hydroxylated β-Ga2O3(010) (5.8 terminal OH/nm², 5.8 bridging OH/nm²), surface O atom (bonded to 2 Ga; accepting an H bond from N; 1.8 Å below the adsorbate-free surface's top heavy atom; one of 2 alike) beside reacted Hf(NMe2)4 (turned into C8H26HfN4 (with H2 from the slab, on O)), coverage 0.73 per nm² / HSE06 ΔSCF on r2SCAN+rVV10 geometries (remark: its lab check passed, but had no case like this; other products may be lower) / O 1s core ionization energy (relative to the vacuum level of the surface with no adsorbate, calibrated using one experimental peak): 534.63 eV / XPS chemical shift of O 1s from the substrate component: -1.13 eV
surface-hydroxylated (0001) α-Al2O3 (areal density of bridging OH = 15.3 nm⁻²), surface O atom (bonded to 2 Al, and to Al of the adsorbate; accepting an H bond from O; level with the adsorbate-free surface's top heavy atom) beside the adsorbed product of the step O-AlH2(NEtMe2)* + H2O → O-AlH(OH)(NEtMe2)* + H2 (earlier: AlH3(NEtMe2) binds at O-H and loses H as H2), coverage 0.73 per nm² / HSE06 ΔSCF on r2SCAN+rVV10 geometries (remark: its lab check passed, but had no case like this; the product may have lower forms) / O 1s core ionization energy (relative to the vacuum level of the surface with no adsorbate, calibrated using one experimental peak): 533.38 eV / XPS chemical shift of O 1s from the substrate component: -0.77 eV
bare GaN(10-10), O atom (in HO2; bonded to H and O, and to Ga of the surface; donating an H bond to N) of reacted H2O2 (split into HO2 (on Ga) and H (on N)), coverage 1.01 per nm² / PBEsol ΔSCF on r2SCAN+rVV10 geometries (remark: its lab check passed, but had no case like this; other products may be lower; less sure, as electrons probably drifted into a level that the hole pulls down) / O 1s core ionization energy (relative to the vacuum level of the surface with no adsorbate, calibrated using one experimental peak): 538.74 eV
hydroxylated (0001) slab of hexagonal La2O3 (OH coverage: 10.0 nm⁻²), surface O atom (bonded to H and 2 La; accepting an H bond from N; 0.1 Å above the adsorbate-free surface's top heavy atom) beside intact adsorbed aniline, coverage 0.83 per nm² / r2SCAN ΔSCF on r2SCAN+rVV10 geometries (remark: its lab check passed, but had no case like this; one of several forms of this termination; the surface is metastable, as it has a lower form; a bond of the surface opens; a little less sure, as it converged slowly) / O 1s core ionization energy (relative to the vacuum level of the surface with no adsorbate, calibrated using one experimental peak): 534.54 eV
clean wurtzite ZnO(10-10), surface O atom (bonded to 3 Zn, and to Si of the adsorbate; 0.1 Å above the adsorbate-free surface's top heavy atom) beside the adsorbed product of the step SiH(NMe2)3 → SiH(NMe2)2* + NMe2*, coverage 0.75 per nm² / HSE06 ΔSCF on r2SCAN+rVV10 geometries (remark: its lab check passed, but had no case like this; the product may have lower forms) / O 1s core ionization energy (relative to the vacuum level of the surface with no adsorbate, calibrated using one experimental peak): 536.80 eV / XPS chemical shift of O 1s from the substrate component: 1.43 eV
α-cristobalite SiO2(101) slab carrying 4.9 NH2 per nm² of surface, O atom (in O2; bonded to O; accepting an H bond from N) of reacted O3 (split into H2NO (with NH2 from the slab, with no bond to the surface) and O2 (on Si)), coverage 0.61 per nm² / PBEsol ΔSCF on r2SCAN+rVV10 geometries (remark: its lab check passed, but had no case like this; one of several forms of this termination; the surface is metastable, as it has a lower form; other products may be lower; less sure, as electrons probably drifted into a level that the hole pulls down) / O 1s core ionization energy (relative to the vacuum level of the surface with no adsorbate, calibrated using one experimental peak): 536.79 eV / XPS chemical shift of O 1s from the substrate component: 0.44 eV
hydroxylated monoclinic ZrO2(-111) surface (4.5 bridging OH/nm²), O atom (in C9H17N2O3Zr; bonded to H and O; accepting an H bond from O, donating an H bond to O) of the adsorbed product of the step O-Zr(C5H5)(NMe2)2* + O3 → O-Zr(C5H5)(NMe2)(NMeCH2-OOOH)* (earlier: ZrCp(NMe2)3 binds at O-H and loses NMe2 as HNMe2), coverage 0.75 per nm² / HSE06 ΔSCF on r2SCAN+rVV10 geometries (remark: its lab check passed, but had no case like this; the product may have lower forms; less sure, as electrons probably drifted into a level that the hole pulls down) / O 1s core ionization energy (relative to the vacuum level of the surface with no adsorbate, calibrated using one experimental peak): 538.51 eV / XPS chemical shift of O 1s from the substrate component: 3.88 eV
(-111) face of monoclinic-phase HfO2 hydroxylated to 2.3 terminal and 2.3 bridging OH nm⁻² with 2.3 coadsorbed H2O nm⁻², O atom (bonded to C; accepting an H bond from O; one of 5 alike) of intact adsorbed Mo(CO)6, coverage 0.76 per nm² / PBEsol ΔSCF on r2SCAN+rVV10 geometries (remark: its lab check passed, but had no case like this) / O 1s core ionization energy (relative to the vacuum level of the surface with no adsorbate, calibrated using one experimental peak): 539.26 eV / XPS chemical shift of O 1s from the substrate component: 4.38 eV
clean (0001) surface of cobalt, O atom (in C5MoO5; bonded to C; one of 3 alike) of the adsorbed product of the step Mo(CO)6 → Mo(CO)5* + CO*, coverage 1.19 per nm² / RPBE ΔSCF on r2SCAN+rVV10 geometries (remark: its lab check passed, but had no case like this; the product may have lower forms) / BE(O 1s) relative to the Fermi edge with single-line experimental calibration: 532.28 eV
am-Ta2O5 with a surface OH concentration of 4.7 per nm², surface O atom (bonded to Ta, and to Zr of the adsorbate; 1.0 Å below the adsorbate-free surface's top heavy atom) beside the adsorbed product of the step O-Zr(C5H5)(NMe2)2* + H2O → O-Zr(C5H5)(NMe2)(OH)* + HNMe2 (earlier: ZrCp(NMe2)3 binds at O-H and loses NMe2 as HNMe2), coverage 0.79 per nm² / HSE06 ΔSCF on r2SCAN+rVV10 geometries (remark: its lab check passed, but had no case like this; one small patch, and a learned potential made the glass; the surface is metastable, as it has a lower form; the product may have lower forms) / O 1s core ionization energy (relative to the vacuum level of the surface with no adsorbate, calibrated using one experimental peak): 534.63 eV / XPS chemical shift of O 1s from the substrate component: -0.68 eV
amorphous Si2N2O with 1.7 NH2, 3.4 OH and 3.4 NH per nm², surface O atom (bonded to H and Si, and to Hf of the adsorbate; donating an H bond to O; 1.3 Å below the adsorbate-free surface's top heavy atom) beside intact adsorbed Hf(OMe)4, coverage 0.85 per nm² / r2SCAN ΔSCF on r2SCAN+rVV10 geometries (remark: its lab check passed, but had no case like this; one small patch, and a learned potential made the glass; the surface is metastable, as it has a lower form) / O 1s core ionization energy (relative to the vacuum level of the surface with no adsorbate, calibrated using one experimental peak): 537.31 eV / XPS chemical shift of O 1s from the substrate component: 0.96 eV / O 1s initial-state shift vs. the substrate line: 0.71 eV / final-state contribution to the O 1s core-level shift relative to the substrate peak: 0.25 eV
hydroxylated anatase TiO2(001), with 4.7 terminal OH per nm², surface O atom (bonded to Ti, and to Ti of the adsorbate; 0.4 Å above the adsorbate-free surface's top heavy atom) beside the adsorbed product of the step O-TiBr3* + H2O → O-TiBr2(OH)* + HBr (earlier: TiBr4 binds at O-H and loses Br as HBr), coverage 0.78 per nm² / PBEsol ΔSCF on r2SCAN+rVV10 geometries (remark: its lab check passed, but had no case like this; the real surface's full reconstruction is left out; the product may have lower forms) / O 1s core ionization energy (relative to the vacuum level of the surface with no adsorbate, calibrated using one experimental peak): 535.66 eV / XPS chemical shift of O 1s from the substrate component: -0.03 eV
bixbyite-phase In2O3(111) after hydroxylation, with 3.4 OH/nm² in bridging positions, surface O atom (bonded to In, and to Ti of the adsorbate; 0.6 Å above the adsorbate-free surface's top heavy atom) beside the adsorbed product of the step O-H* + Ti(OiPr)4 → O-Ti(OiPr)3* + iPrOH, coverage 0.56 per nm² / PBEsol ΔSCF on r2SCAN+rVV10 geometries (remark: its lab check passed, but had no case like this; the product may have lower forms) / O 1s core ionization energy (relative to the vacuum level of the surface with no adsorbate, calibrated using one experimental peak): 534.55 eV / XPS chemical shift of O 1s from the substrate component: 0.50 eV
(0001) face of ruthenium with 25% of its hcp hollows filled by oxygen in a 2×2 superstructure, O atom (bonded to S, and to Ru of the surface) of intact adsorbed SOCl2, coverage 0.99 per nm² / r2SCAN ΔSCF on r2SCAN+rVV10 geometries (remark: at best metastable, as a reacted form is lower) / BE(O 1s) relative to the Fermi edge with single-line experimental calibration: 531.81 eV
surface-fluorinated bixbyite Y2O3(111) (3.1 F_br/nm²), O atom (in ClMoO2; bonded to Mo) of reacted MoO2Cl2 (split into ClMoO2 (on O and Y) and Cl (on Y)), coverage 0.52 per nm² / HSE06 ΔSCF on r2SCAN+rVV10 geometries (remark: its lab check passed, but had no case like this; other products may be lower; less sure, as electrons probably drifted into a level that the hole pulls down) / O 1s core ionization energy (relative to the vacuum level of the surface with no adsorbate, calibrated using one experimental peak): 536.43 eV / XPS chemical shift of O 1s from the substrate component: 2.51 eV
rutile SnO2(110) hydroxylated to 4.7 terminal OH and 4.7 bridging OH per nm², surface O atom (bonded to 2 Sn; accepting an H bond from N, accepting an H bond from O; 0.7 Å below the adsorbate-free surface's top heavy atom) beside the adsorbed product of the step (O)2Sn(NMe2)2* + H2O → (O)2Sn(NMe2)(OH)* + HNMe2 (earlier: Sn(NMe2)4 binds at O-H and loses NMe2 as HNMe2, then the grafted group loses NMe2 as HNMe2 to another O-H), coverage 0.78 per nm² / r2SCAN ΔSCF on r2SCAN+rVV10 geometries (remark: its lab check passed, but had no case like this; one NMe2 had taken a further hydrogen beforehand, which the equation doesn't show; the product may have lower forms) / O 1s core ionization energy (relative to the vacuum level of the surface with no adsorbate, calibrated using one experimental peak): 535.47 eV / XPS chemical shift of O 1s from the substrate component: -0.54 eV / O 1s initial-state shift vs. the substrate line: -0.60 eV / final-state contribution to the O 1s core-level shift relative to the substrate peak: 0.06 eV
clean AlN(10-10) slab, O atom (bonded to C, and to Al of the surface; O-C 1.33 Å, O-surface Al 1.77 Å; one of 2 alike) of intact adsorbed W(CO)6, coverage 1.08 per nm² / HSE06 ΔSCF on r2SCAN+rVV10 geometries (remark: its lab check passed, but had no case like this; at best metastable, as a reacted form is lower; a bond of the surface opens) / O 1s core ionization energy (relative to the vacuum level of the surface with no adsorbate, calibrated using one experimental peak): 535.92 eV
Ge(100)-p(2×2) (clean, buckled dimers), O atom (bonded to C, and to Ge of the surface) of intact adsorbed EtCOOH, coverage 0.78 per nm² / HSE06 ΔSCF on r2SCAN+rVV10 geometries (remark: less sure, as electrons probably drifted into a level that the hole pulls down) / O 1s core ionization energy (relative to the vacuum level of the surface with no adsorbate, calibrated using one experimental peak): 537.86 eV
clean (111) surface of iridium, O atom (bonded to C and Ti) of intact adsorbed Ti(OiPr)4, coverage 0.63 per nm² / PBEsol ΔSCF on r2SCAN+rVV10 geometries (remark: its lab check passed, but had no case like this; a charge-transfer final state, so the main line may lie higher) / BE(O 1s) relative to the Fermi edge with single-line experimental calibration: 531.44 eV
Si0.5Ge0.5(100) with Si–OH and Ge–H on every dimer, alternating sides along the dimer row, surface O atom (bonded to Si, and to W of the adsorbate; 0.1 Å below the adsorbate-free surface's top heavy atom) beside the adsorbed product of the step O-H* + WF6 → O-WF5* + HF, coverage 0.82 per nm² / r2SCAN ΔSCF on r2SCAN+rVV10 geometries (remark: its lab check passed, but had no case like this; one random arrangement of the alloy; the product may have lower forms; less sure, as electrons probably drifted into a level that the hole pulls down) / O 1s core ionization energy (relative to the vacuum level of the surface with no adsorbate, calibrated using one experimental peak): 536.43 eV
β-Si3N4(10-10) with 4.5 NH2 and 4.5 NH per nm², O atom (in CHO2; bonded to C, and to Si of the surface) of the adsorbed product of the step NH2* + HCOOH → O2CH* + NH3, coverage 0.76 per nm² / r2SCAN ΔSCF on r2SCAN+rVV10 geometries (remark: its lab check passed, but had no case like this; the product may have lower forms) / O 1s core ionization energy (relative to the vacuum level of the surface with no adsorbate, calibrated using one experimental peak): 537.22 eV
clean (111) surface of copper, O atom (in CO; bonded to C) of the adsorbed product of the step Ni(CO)4 → Ni(CO)3* + CO*, coverage 1.14 per nm² / RPBE ΔSCF on r2SCAN+rVV10 geometries (remark: its lab check passed, but had no case like this; the product may have lower forms) / BE(O 1s) relative to the Fermi edge with single-line experimental calibration: 531.30 eV
(111) surface of platinum with 25% of its fcc hollows occupied by oxygen in a 2×2 superstructure, O atom (in OH; bonded to H, and to Pt of the surface) of reacted acetic acid (split into C2H3O (on O and Pt) and OH (on Pt)), coverage 0.94 per nm² / r2SCAN ΔSCF on r2SCAN+rVV10 geometries (remark: other products may be lower) / BE(O 1s) relative to the Fermi edge with single-line experimental calibration: 529.35 eV
W(110)-(2×1)-O (θ = 1/2, 3-fold hollow sites), O atom (in CO; bonded to C) of reacted Mo(CO)6 (split into C5MoO5 (on O) and CO (on W)), coverage 0.88 per nm² / r2SCAN ΔSCF on r2SCAN+rVV10 geometries (remark: its lab check passed, but had no case like this; other products may be lower) / BE(O 1s) relative to the Fermi edge with single-line experimental calibration: 531.17 eV